First-principles data

Calculations on a Hf$_{\mathrm{Y}}$-V$_{\mathrm{O}}$ pair in cubic yttrium(III) oxide [Ia-3] (charge +1, on the Y site with 6 O at 2.25 to 2.33 Å, atom: Y with 5 O at 2.22 to 2.32 Å, 2.3 Å from the defect) with PBEsol ΔSCF on r2SCAN geometries (remark: such values missed their lab check, which had only other elements) yield a core-level Y 3d binding-energy shift (relative to the same site in the perfect crystal) of 0.04 eV and a core-level Y 3d binding-energy shift (relative to the mean over Y's sites in the perfect crystal) of 0.02 eV.